DFT results

formula, symmetry, case, method, remark, result
WMo2S6, -, "ultrathin sheet, ε_biax = +3% in plane", rev-vdW-DF2, -, calculated smallest direct gap 0.996 eV
C18H12P4, P-1, -, optB88-vdW, doubtful, hole mass (harmonic mean over directions) 2.022 m_e
B6P3NSb2, P3m1, -, LAK, -, volume 13.2 Å³/atom
IrAg2Ni, I4/mmm, in the IrCo2Ni lattice, DFT-r2SCAN, -, net magnetic moment 0.17 μB/atom
NaGaTe2, P-4m2, -0.5% equibiaxial strain in (001), DFT-r2SCAN, -, volume 33.9 Å³/atom
NbWC2, Pmm2, -, WC, -, calculated band gap 0.00 eV
Mg4Ta2O9, P-3c1, "P-3c1 site ordering, fraction of unlike pairs = 17%", MACE-MPA-0 (machine-learned potential), -, formation energy -2.81 eV/atom
Zr2Sn, P63/mmc, -, DFT-HSE06, -, formation energy -0.56 eV/atom